Calculated properties

r2SCAN predicts that wurtzite-structure AlN containing 8.33 at.% magnesium and 8.33 at.% silicon relative to total cations ((0001) film, -3% biaxial strain, one Al40Mg4Si4N48 SQS, lowest-barrier unconstrained switching path found, 48 f.u.) (remark: not checked against measurements) has a polarization reversal barrier of 88.3 meV per formula unit.
B2GP-PLYP-D3(BJ)//ωB97X-D3(BJ) gives the gas-phase dissociative ionization e⁻ + W(CO)4(NCMe) → W(CO)3(NCMe)⁺ + CO + 2 e⁻ (NCMe: acetonitrile) (remark: not checked against measurements) a reaction threshold energy from thermochemistry at 0 K of 8.97 eV.
LAK on r²SCAN geometries gives an O atom (neighbours Ga at 1.89 Å (which has 4 O), Ga at 1.93 Å (4 O), Ga at 1.98 Å (4 O); 2.02 Å from the defect) at an O vacancy (charge +2; the missing O was bonded to 3 Ga; nearest metals Ga at 2.3 Å, Ga at 2.3 Å, Ga at 2.5 Å, Ga at 3.1 Å and Ga at 3.1 Å) in amorphous Ga2O3 (remark: such values missed their lab check; a learned potential made the glass) a nuclear quadrupole coupling constant C_Q of ¹⁷O of 4.84 MHz and an asymmetry η_Q of the quadrupole coupling tensor of 0.61.
r²SCAN ΔSCF predicts that a Zr atom (bonded to 4 O at 2.08 to 2.35 Å and 1 Ti at 3.72 Å; 1.9 Å from the defect's centre; 2.8 Å into the orthorhombic Hf0.5Zr0.5O2 from the electrode's outer plane that the polarization points towards) at an O vacancy (4.4 Å into the orthorhombic Hf0.5Zr0.5O2 from the electrode's outer plane that the polarization points towards) in a stack of orthorhombic-phase Hf0.5Zr0.5O2 with TiN(111) top and bottom electrodes (remark: atoms' shifts narrowly missed their lab check; one small model of the interface; the stack's own moments are left out; a final state screened by an electron from the metal, up to 1 eV under the poorly screened one; the oxide's binding energies are probably too high) has an offset of the solid's Fermi-referenced Zr 3d binding energy from the vacuum-referenced Zr 3d ionization energy of gaseous ZrF4 of -10.51 eV.
HISS predicts that an N vacancy near the interface of Si2N2O on Si(001) (1.4 Å into the amorphous Si2N2O from interface 1, at a site bonded to 3 Si) (remark: one site in one model; a metastable level in HSE06; includes a wider rearrangement of the stack; the same calculation in HSE06 missed its lab check) has a 0/-1 CTL with respect to the VBM of Si of 1.25 eV.
HISS predicts that a Si dangling bond (backed by two O and one Si) near the interface of SiO2 on Si(110) (1.4 Å into the amorphous SiO2 from interface 1, total charge 0, reaction: Si-Cl + H2O → Si-OH + HCl) (remark: one path at one site in one model; not checked against measurements) has an E_FS − E_IS of -0.01 eV.
transition-state theory on RPBE//r²SCAN+rVV10 gives the etch step (*Ge)GeH2F + HCl(g) → *GeH + GeH2ClF(g) (HCl breaking the last Ge-Ge back bond) on H-terminated Ge(111) (one H per surface Ge atom) (1.25 nm² surface cell) (remark: r2SCAN+rVV10 missed its lab check on barriers) a log10 of the rate of passage through the TS in s⁻¹ per free site from the gas-phase reactant at 1 Torr and 25 °C of -23.1, a log10 of the rate of passage through the TS in s⁻¹ per free site from the gas-phase reactant at 1 Torr and 250 °C of -12.0 and a log10 of the rate of passage through the TS in s⁻¹ per free site from the gas-phase reactant at 1 Torr and 600 °C of -6.0.
r²SCAN+rVV10 predicts that the band of the O-H stretch of weakly hydrogen-bonded OH bonded to Si (the lower in wavenumber of 2 such; 2 modes per cell) at the reacting site before the step O-H* + HfCp(NMe2)3 → O-Hf(C5H5)(NMe2)2* + HNMe2 on hydroxylated α-cristobalite SiO2(101) (single silanols, 4.9 OH/nm²) (cell area 1.6 nm²) (remark: such values missed their lab check in r2SCAN+rVV10; rough for a hydrogen-bonded group) has a 0→1 transition wavenumber (Morse oscillator estimate) of 3499 1/cm.